Computed values

compound; symmetry; system; theory; remark; result
BaBi2Mo4O16; #15; neutral missing Mo atom (v_{Mo}), at (0.0, 0.26, 0.85), Wyckoff 8f, μ_Mo at the Mo-rich limit; r²SCAN; -; "ΔEf without atomic relaxation 17.27 eV; change in total magnetic moment 2 μB"
Eu2In; #62; (101) surface, terminated by Eu over In and 2 Eu; r²SCAN; -; γ_surf 0.7 J m⁻²
In3SeF7; P3m1; -; r2SCAN+rVV10; -; "monolayer strain on release from the crystal 0.0 %; stacking period per layer in the parent crystal 5.67 Å; shortest interatomic distance between layers 3.27 Å"
Heusler Ru2TiSn; #225; (111) surface, terminated by half a plane of Ti over Ru, from the bulk band edges; HSE06; -; ionization potential 2.9 eV
Ba3Sc2WO9; #164; (01-11) surface, terminated by O over Ba3O, from the bulk band edges; r²SCAN; -; electron affinity χ 0.9 eV
YPd; Cmcm; (010) surface, ending in Y over Pd; r²SCAN; -; γ_surf 1.0 J m⁻²
BiMg2O2(PO4); #62; missing O atom (v_{O}), Wyckoff 8d, x = 0.0, y = 0.5, z = 0.83; HSE06; further charges may be stable; "transition level (2+/0) above Ev 2.86 eV; transition level (2+/0) below Ec 2.23 eV"
Zn3GaAlSe6; #146; Mg substituting for Ga (Mg_{Ga}); r2SCAN with HSE06 band edges; further charges may be stable; "number of unpaired electrons (q = 0) 1; number of unpaired electrons (q = -1) 0.00"
monoclinic ZrO2; P21/c; Nb on Zr's site next to Sr on Zr's site; r²SCAN; the host may rearrange around Nb_Zr–Sr_Zr(+1); transition level (1+/1−) above Ev 0.32 eV
Ba2FeNi2N2; #64; (110) surface, terminated by half a plane of Fe over N; r²SCAN; -; outward relaxation of surface Fe atoms relative to the slab center -0.27 Å
Ag3NbSe2S2; Cmm2; self-trapped electron; r2SCAN+rVV10; no self-trapped carrier was found; polaron self-trapping energy 0.00 eV
ZnO0.933S0.067; P63mc; random alloy; r²SCAN; -; "mean nearest-neighbor Zn–O bond distance 1.98 Å; mean nearest-neighbor Zn–S bond distance 2.25 Å"
C-type Y2O3; -; O self-interstitial (O_{i}), at the allowed chemical potentials that minimize its formation energy; r2SCAN with HSE06 band edges; -; "formation energy at the VBM for charge state +1 1.27 eV; formation energy at the VBM for charge state 0 2.05 eV; formation energy at the VBM for charge state -1 4.12 eV; formation energy at the VBM for charge state -2 5.92 eV"
chalcopyrite MgSnAs2; #122; Sb substituting for Sn (Sb_{Sn}); r2SCAN+rVV10 with HSE06 band edges; -; "E_ZPL (hole capture, initial charge 0) 1.11 eV; E_rel (h⁺ capture at q = 0) 0.19 eV; ⟨ħω⟩ (h⁺ capture, initial q = 0) 24 meV; lower limit of the Huang-Rhys parameter for hole capture at q = 0 7.9; classical barrier for nonradiative hole capture in charge state 0 1.16 eV; emission peak energy for radiative hole capture in charge state 0 0.93 eV"
Ni3Al4; #230; paired Al-on-Ni and Ni-on-Al antisites, charge: 0; r²SCAN; -; close anti-site pair energy 2.52 eV
ZnSeO3; Pnma; Al on Zn's site, in the growth that favours it most; r2SCAN with HSE06 band edges; further charges may be stable; formation energy ΔEf with the Fermi level at the center of the bandgap 1.66 eV